W3NbS7Se [Cm], 2D sheet, 2 layers by r2SCAN+D3(BJ) → cleavage energy 0.5 J m⁻²
Sn2CdO2Br2 [C2/m], 2D sheet, 3 layers by DFT-LDA → cleavage energy 0.2 J m⁻²
In4Se3S [Pm], 2D sheet, 1 layer by PET-MAD-S 1.6+D3(BJ) (machine-learned potential) → cleavage energy 0.3 J m⁻²
PtSn2S6 [C2/m], 2D sheet, 2 layers by r2SCAN+D3(BJ) → cleavage energy 0.3 J m⁻²
SnAsTe3 [R3m], sheet, 3 layers by r2SCAN+rVV10 → cleavage energy 0.4 J m⁻²
ZnPbTe2 [R3m], 2D sheet, 2 layers by r2SCAN+D3(BJ) → cleavage energy 0.3 J m⁻²
MoWTe4 [Cmm2], 2D sheet, 1 layer by rVV10 → cleavage energy 0.4 J m⁻²
MgCaSbI [R-3m], 2D sheet, 2 layers by MACE-MPA-0+D3(BJ) (machine-learned potential) → cleavage energy 0.2 J m⁻²
Cu2SnBr6 [R-3], sheet, 3 layers by PET-OMAD-S+D3(BJ) (machine-learned potential) → cleavage energy 0.4 J m⁻²
NaTaBr6 [C2/m], sheet, 2 layers by rVV10 → cleavage energy 0.3 J m⁻²
GaTaOCl4 [C2], 2D sheet, 2 layers by r2SCAN+rVV10 → cleavage energy 0.2 J m⁻²
TlCaTeI [R3m], 2D sheet, 2 layers by rVV10 → cleavage energy 0.5 J m⁻²
HfS2 [R-3m], 2D sheet, 1 layer by PET-OMat-S+D3(BJ) (machine-learned potential) → cleavage energy 0.4 J m⁻²
ZnPbO2 [P4mm], 2D sheet, 1 layer by DFT-LDA → cleavage energy 0.2 J m⁻²
Mn2CoO6 [C2/m], sheet, 1 layer by r2SCAN+D3(BJ) (remark: not the ground state) → cleavage energy 0.3 J m⁻²
2H-TaS2 [P63/mmc], 2D sheet, 1 layer by r2SCAN+D3(BJ) → cleavage energy 0.4 J m⁻²